Calculated properties

With DD-RSH-CAM, we obtain for an interstitial gold atom (Au_i) in zircon-type ZrSiO4 (remark: a lower state may be missing; spin-orbit coupling matters here, and is left out; the carriers may be the host's own; less sure for a partly filled d or f shell; a charge may not be stable; this method missed its lab check) a transition level above valence band (+4/+3) of 0.83 eV and a transition level below conduction band (+4/+3) of 7.17 eV.
Calculations on an O atom (neighbours Ga at 1.85 Å (which has 4 O), Zn at 1.91 Å (4 O), In at 2.11 Å (5 O)) in amorphous InGaZnO_x (In/Ga/Zn molar ratio 1/1/4) (defect-free, melt-quenched sample 5) with r²SCAN ΔSCF (remark: not checked against measurements; a learned potential made the glass) yield a core-level O 1s binding-energy shift (relative to its element's mean in the defect-free film) of -0.41 eV.
Calculations on vanadium (V, which isn't a vacancy) on Y's site in cubic Y2O3 [Ia-3] (on the Y site with 6 O neighbours at a mean 2.28 Å, net spin 1 μB at charge +1 and 2 μB at charge 0) with r²SCAN (remark: the host also self-traps holes; such values missed their lab check) yield an emission width at 0 K (hole capture at charge 0) of 0.56 eV.
Calculations on an ordered monolayer of the silanetriol C2H8O3Si (O-H* + R-Si(OH)3 → O-Si(OH)2R* + H2O, R = ethyl) on 4H-SiC(0001), with one OH on each top Si atom (4.07 molecules per nm², 1 per cell) with rev-vdW-DF2 (remark: this kind of calculation missed its lab check; on the hexagonally stacked one of this polytype's two terraces; the silanes aren't cross-linked) yield a monolayer thickness (from the uncoated surface's top atom to the molecules', not counting H) of 4.2 Å.
Calculations on a chromium-for-tin substitution (CrSn) in rutile SnO2 [P4_2/mnm] (charge +1, spin 1/2, about D2h symmetry, nucleus: O with 1 Cr at 1.90 Å and 2 Sn at 2.12 to 2.14 Å, 1.9 Å from the atom with the most spin, mean of 4 alike) with r²SCAN on HSE06 geometries (remark: the ground state is unsure) yield a quadrupole coupling eQVzz/h of ¹⁷O of 3.53 MHz and a net spin on the atom (in its Voronoi cell) of -0.044 electrons.
With transition-state theory on rev-vdW-DF2, we obtain for a lone Re ad-atom directly on RuAl(110), with no layer in between (remark: the same calculation in r2SCAN+rVV10 missed its lab check on barriers) a rate per path of hopping in the easiest direction (25 °C) of 4.7e-13 s⁻¹, a rate per path of hopping in the easiest direction (100 °C) of 4.3e-08 s⁻¹, a rate per path of hopping in the easiest direction (250 °C) of 0.020 s⁻¹ and a rate per path of hopping in the easiest direction (400 °C) of 27 s⁻¹.
Calculations on the gas-phase dissociative ionization e⁻ + Y(NH2)(NMe2)2 → Y(NH2)(NMe2) + NMe2⁺ (rearranged) + 2 e⁻ with r²SCAN-D4//ωB97X-D3(BJ) (remark: not checked against measurements) yield a thermochemical threshold energy at 0 K of 9.32 eV.
Calculations on the band of the Al-O stretch of O bonded to Al and two Zn (one mode per cell) at the reacting site after the step AlMe2* → AlMe* + Me* (earlier: AlMe3 monomer dissociates at its bond to Me) on amorphous InGaZnO4 with no adsorbates (slab model with a cell area of 1.2 nm²) with GGA-PBEsol (remark: such values missed their lab check in r2SCAN+rVV10; one small patch, and a learned potential made the glass; the product may have lower forms) yield a harmonic wavenumber of 819 cm-1.
Calculations on a complex of a tungsten-for-hafnium substitution and an interstitial hydrogen atom (W_Hf–H_i) in monoclinic HfO2 (total spin moment of 1 μB in the -2 charge state and 0 μB in the -3 charge state) with HISS (remark: such barriers missed their lab check, and real ones can be far lower) yield a classical capture barrier from the configuration-coordinate curves (electron capture at charge -2) of 0.04 eV and a Marcus capture barrier (electron capture at charge -2) of 0.04 eV.
With r²SCAN+rVV10//rev-vdW-DF2, we obtain for *SiH(CH3)3 → *Si(CH3)3 + *H on CH3*-precovered Ir(111), 7.8 CH3* nm⁻² (periodic surface cell of 1.03 square nanometres) (remark: the same calculation in rev-vdW-DF2 missed its lab check on clean surfaces' barriers; the barrier may be too high, as the path starts above the reactants' lowest state; the layer rearranges into a higher form than its reference, and a lower one may exist) an activation barrier from the adsorbed reactant of 1.20 eV and an energy of the transition state relative to the gas-phase reactant of 0.86 eV.
With r²SCAN ΔSCF on HSE06 geometries, we obtain for a Zn atom (bonded to 4 O at 1.91 to 2.07 Å; 2.3 Å from the defect's centre; 1.5 Å into the amorphous HfO2 from the interface) at an O vacancy (charge +2; 3.1 Å into the amorphous HfO2 from the interface) in a stack of bilayer of a-HfO2 on top of a-InGaZn4O7 (remark: atoms' shifts narrowly missed their lab check; one small model of the interface; includes a wider rearrangement of the stack) a core-level Zn 2p binding-energy shift (relative to the same atom without the defect) of 0.43 eV.
Calculations on a complex of a magnesium-for-hafnium substitution and a vacancy on the oxygen sublattice (MgHf–VO) in HfZrO4 [Pc] (polar orthorhombic phase, Hf and Zr in alternate (001) planes, charge +1, spin 1/2, on the O site with 2 Hf and 1 Zr at a mean 2.11 Å, about C1 symmetry, nucleus: O with 2 Zr at 2.03 to 2.29 Å and 1 Hf at 2.11 Å, 2.55 Å from the atom with the most spin) with HSE (remark: this charge is never the stable one) yield a principal ¹⁷O hyperfine value (smallest in size) of -0.01 MHz, a principal ¹⁷O hyperfine value (middle in size) of 0.39 MHz, a principal ¹⁷O hyperfine value (largest in size) of -48.3 MHz and a core-polarization part of the isotropic ¹⁷O hyperfine coupling of 13.7 MHz.
With DFT-LDA, we obtain for ZnO:Be (8.33 cat%), layered hexagonal structure with the layers fixed flat (in-plane lattice fixed to that of wurtzite (0001) at +1% biaxial strain, one Zn44Be4O48 special quasirandom structure) (remark: not checked against measurements) an energy relative to the wurtzite film of 219.7 meV per formula unit.
Calculations on a complex of a germanium-for-zirconium substitution and an oxygen self-interstitial (Ge_Zr–O_i) in baddeleyite (ZrO2) (charge +1, spin 1/2, about C1 symmetry, nucleus: Zr with 8 O at 2.05 to 2.84 Å, 2.84 Å from the atom with the most spin) with r²SCAN on HSE06 geometries (remark: the isotropic part is numerically unsure by about 3 MHz; the isotropic part lacks core polarization; in a test radical the isotropic part was over 25% off the all-electron value) yield an isotropic ⁹¹Zr hyperfine coupling a of 3.37 MHz.
Calculations on an isolated slab of 6 cation layers cleaved from bulk brookite TiO2 parallel to (111) (indexed with a = 9.2 Å, b = 5.4 Å, c = 5.1 Å, no adsorbates) with one-shot HSE06 on r²SCAN+rVV10 orbitals and geometries (remark: not checked against measurements) yield a surface energy (mean of both faces) of 0.87 J/m².
Calculations on a single Cr adatom at a close-packed step of Ag(100) with transition-state theory on RPBE with r²SCAN+rVV10's prefactor (remark: the same calculation in r2SCAN+rVV10 missed its lab check on barriers) yield a rate per path of hopping on the terrace (25 °C) of 290000 s⁻¹, a rate per path of hopping on the terrace (100 °C) of 7.5e+06 s⁻¹, a rate per path of hopping on the terrace (250 °C) of 3.1e+08 s⁻¹ and a rate per path of hopping on the terrace (400 °C) of 2.5e+09 s⁻¹.
With DD-r²SCAN + one-dimensional multiphonon theory with HSE06 coupling, we obtain for F on O's site next to a vacancy of O in alpha-quartz SiO2 [P3221] (net spin 1 μB at charge 0 and 0 μB at charge -1, in a metastable form at charge 0) (remark: it has rearranged away from the named sites; one vibration describes it poorly; such values missed their lab check badly, and real capture can be far faster) a direct multiphonon capture cross-section at 300 K (electron capture at charge 0) of 9.2e-15 cm².
Calculations on neutral Si–Ge bond hydrolysis in Si(OH)2F–GeH3 (SiGe cluster model) in water (3 additional explicit water molecules, pure water, associative mechanism) with r²SCAN-D4/SMD//B3LYP-D4 (remark: this method missed its lab check; the change with temperature is unreliable; ωB97M-V's barriers for Ge and SiGe are far above those from measured etch rates) yield a log10 of the Eyring rate per bond in s⁻¹ (80 °C, in pure water) of 2.5 and a log10 of the Eyring rate per bond in s⁻¹ (160 °C, in pure water) of 2.8.
With r²SCAN molecular dynamics, we obtain for the recoil ejection of AlF from the surface of AlN(0001) with 75% of a monolayer of F, counted per top Al atom (single 13.59 eV recoil event, entire AlF fragment knocked perpendicularly away from the surface, initially held by 3 Al–N bonds with its Al atom 1.67 Å lower than the highest atom, lateral cell area 1.00 nm², 0 K) a largest displacement in the slab (as the AlF comes clear) of 1.28 Å.
With GGA-PBEsol, we obtain for antipolar orthorhombic (Pbca) ZrO2 with Al on 6.25% of the cation sites and compensating vacancies on 1.56% of the O sites, with the dopants filling adjacent cation planes in turn, normal to the polar phase's b axis (stress-free, Zr30Al2O63 cell) (remark: not checked against measurements) a shortest edge of the pseudocubic cell of 5.010 Å, a middle edge of the pseudocubic cell of 5.057 Å and a longest edge of the pseudocubic cell of 5.222 Å.
Calculations on the gas-phase Ru(CO)3·N2O reactant complex for oxygen transfer giving RuO(CO)3 + N2 (total electron spin 0) with ωB97X-D3(BJ) yield an entropy at 298 K and 1 bar relative to the separated reactants of -147.8 J/(mol K), a Ru-N distance (additional bond between the two reactants) of 2.11 Å, a Ru-N Mayer bond order (additional bond between the two reactants) of 0.16 and a total Hirshfeld charge on the first reactant's atoms of -0.11 e.
With ωB97M-V/SMD//B3LYP-D4, we obtain for the wet-etch reaction in which aqueous F⁻ breaks the Si-Si bond of silicon modeled as a SiF3-SiH2F cluster (plus 3 explicit H2O, etchant conc. 1 M, proceeding associatively) (remark: this method missed its lab check; the change with temperature is unreliable; rough, as its top isn't a saddle) a Gibbs energy barrier at 80 °C (largest rise from the reactants or any minimum reached first) of 78.4 kJ/mol and a log10 of the Eyring rate per bond in s⁻¹ (80 °C, 1 mol/L of etchant) of 1.3.
With r²SCAN, we obtain for a complex of a silicon-for-zinc substitution and a vacancy on the zinc sublattice (SiZn–VZn) in wurtzite ZnO [P6_3mc] (charge 0, C1 symmetry, local vibrational mode: the 2nd highest of 5 found about its light atoms, mainly a stretch of O-Si) (remark: its lab check passed, but had no case like this; further local modes may be missing) a harmonic wavenumber of 815 cm-1, a harmonic wavenumber (³⁰Si in place of ²⁸Si at the defect's Si) of 803 cm-1 and a harmonic wavenumber (¹⁸O in place of ¹⁶O at an O 1.67 Å from the defect's Si) of 801 cm-1.
Calculations on a 2-atom cobalt cluster adsorbed on the (2×1)-reconstructed Si(100) surface passivated by one OH and one H per dimer, with all OH aligned on one side of the row (most stable structure found, including reactions with the surface) with r²SCAN+rVV10 (remark: this method missed its lab check; an atom lies within the surface; it reacts with the surface, and a lower structure may well be missing; the reference is hcp Co, though this method puts fcc lower) yield an energy per atom relative to the bulk metal of 1.44 eV.
With r²SCAN on HSE06 geometries, we obtain for a complex of a titanium-for-hafnium substitution and a vacancy on the oxygen sublattice (TiHf–VO) in hafnon (HfSiO4) (charge -1, spin 1/2, about Cs symmetry, nucleus: O with 1 Si at 1.62 Å, 1 Hf at 2.09 Å and 1 Ti at 2.24 Å, 2.24 Å from the atom with the most spin, mean of 2 alike) a quadrupole coupling eQVzz/h of ¹⁷O of -2.56 MHz and a net spin on the atom (in its Voronoi cell) of 0.000 electrons.
Calculations on the etch reaction Fe(s) + 2 HCl(g) + pyridine(g) → FeCl2(py)(g) + H2(g) (py = pyridine) of bulk Fe [Im-3m] with rev-vdW-DF2//r²SCAN+rVV10 (remark: only r2SCAN+rVV10 has a lab check's verdict) yield an overall reaction energy per atom removed of -0.33 eV.
Calculations on the etch step (*Ge)2(*GeH)Ge(OH) + HCl(g) → (*Ge)(*GeH)GeCl(OH) + *GeH (HCl breaking the Ge-Ge back bond) on Ge(100)-(2×1) fully covered by OH–Ge–Ge–H dimers, all oriented the same way within the row (reacting Ge with initial Ge–O 1.80 Å and Ge–Ge 2.44, 2.45, 2.52 Å, 2.45 Å bond cleaved, 1.28 nm² supercell) with rev-vdW-DF2//r²SCAN+rVV10 (remark: r2SCAN+rVV10 missed its lab check on barriers; a higher saddle may lie on the way; a lower path may exist; the saddle covers only a later part of the step) yield a transition-state energy (relative to the separated reactants) of 1.30 eV.
With transition-state theory on HSE06-D3(BJ)//r²SCAN+rVV10, we obtain for the reaction InCH3(g) + NH2* → NH(InH(CH3))* (insertion in a surface bond) at a surface In atom on H-passivated InN(0001), except at the reaction site (H-covered to 0.75 monolayer, next to an H-covered In, 1.30 nm² periodic surface cell) (remark: not checked against measurements; a higher saddle may lie on the way; the path was followed in a higher electronic state; the surface rearranged as it relaxed) a log10 of the rate constant of crossing the barrier in s⁻¹ (from the adsorbed state, 400 °C) of -4.5, a log10 of the rate constant of crossing the barrier in s⁻¹ (from the adsorbed state, 550 °C) of -1.3 and a log10 of the rate constant of crossing the barrier in s⁻¹ (from the adsorbed state, 700 °C) of 0.9.
Calculations on the gas-phase ligand-exchange reaction MoI4 + SiH2Cl2 → MoHI3 + SiHCl2I with transition-state theory with Eckart tunneling on PW6B95-D3(BJ)//ωB97X-D3(BJ) (ωB97X-V for some structures) (remark: not checked against measurements) yield a log10 of the rate constant in cm³ molecule⁻¹ s⁻¹ (100 °C, high-pressure limit) of -24.9, a log10 of the rate constant in cm³ molecule⁻¹ s⁻¹ (200 °C, high-pressure limit) of -22.8, a log10 of the rate constant in cm³ molecule⁻¹ s⁻¹ (300 °C, high-pressure limit) of -21.4 and a log10 of the rate constant in cm³ molecule⁻¹ s⁻¹ (400 °C, high-pressure limit) of -20.3.
Calculations on an interstitial fluorine atom (F_i) in BiSbTe3 [P2/m] (ordered alloy) with r²SCAN+rVV10 with HSE06 band edges (remark: a lower state may be missing; a charge may not be stable; a further charge may be stable; this method missed its lab check) yield a highest stable charge of 1 e and a lowest stable charge of -1 e.
Calculations on the silicon impurity atom on the (111) facet of Al [Fm-3m] (Si adatom in a terrace hcp hollow of the unreconstructed stepped (332) surface, 13.1 Å terraces separated by close-packed B steps with triangular microfacets, one adatom per 8.5 Å of step) with GGA-PBEsol (remark: converged only to about 0.04 eV) yield a change in the work function from the clean surface's of 0.18 eV.
With HSE, we obtain for a complex of a beryllium-for-boron substitution and a vacancy on the nitrogen sublattice (BeB–VN) in BN [F-43m] (charge -1, spin 1/2, about Cs symmetry, nucleus: N with 3 B at 1.52 to 1.53 Å and 1 Be at 1.70 Å, 4.06 Å from the atom with the most spin) a net p spin on the atom (in its PAW sphere) of 0.008 electrons.